Q: What does r2SCAN meta-GGA give for Po2 Rb3 Ta1 Te2 [Fmm2]?
A: The hole mass (harmonic mean over directions) is 0.795 m_e and the highest zone-centre vibration of the computed cell is 216.1 cm⁻¹.

Q: What does optB88-vdW give for Pb3 Se2 Sn2 Te3 [R3m] (remark: doubtful: the gap is so narrow that the bands may be inverted)?
A: The hole mass (harmonic mean over directions) is 0.075 m_e.

Q: What does r2SCAN meta-GGA give for Be1 O4 Zn3 [P-4m2]?
A: The hole mass (harmonic mean over directions) is 0.738 m_e.

Q: What does r2SCAN meta-GGA give for Cd2 Cl1 I2 Mg1 Sb1 [Pm]?
A: The hole mass (harmonic mean over directions) is 0.326 m_e.

Task: estimate the SCAN+rVV10 result for Ca1 N1 Nb1 O2 [P4mm].
Answer: hole mass (harmonic mean over directions) 0.662 m_e

Task: estimate the DFT-LDA result for Br1 Cs2 I3 Pb1 [Immm].
Answer: hole mass (harmonic mean over directions) 0.291 m_e

Task: estimate the r2SCAN meta-GGA result for Ba1 Mg1 Te3 Zn1 [Cmcm].
Answer: hole mass (harmonic mean over directions) 0.376 m_e

Q: What does DFT (PBEsol) give for Ag2CdO4 [I41/a] (remark: doubtful)?
A: The hole mass (harmonic mean over directions) is 2.815 m_e.

Q: What does PBEsol+U give for HfZrCo2As2 [P-4m2]?
A: The hole mass (harmonic mean over directions) is 1.198 m_e, the shear modulus (Hill average) is 92.73 GPa, the Young's modulus (Hill average) is 236.3 GPa, the elastic constant C11 is 295.8 GPa and the elastic constant C12 is 122.0 GPa.

Task: estimate the DFT (PBEsol) result for Rb3KI8 [Cm] (remark: doubtful).
Answer: hole mass (harmonic mean over directions) 0.228 m_e

Task: estimate the MVS result for In1 Si1 Te3 [C2/m].
Answer: hole mass (harmonic mean over directions) 0.480 m_e

Task: estimate the HSE06 hybrid DFT result for Ag2 S3 Si1 [Cc] (remark: doubtful).
Answer: hole mass (harmonic mean over directions) 1.552 m_e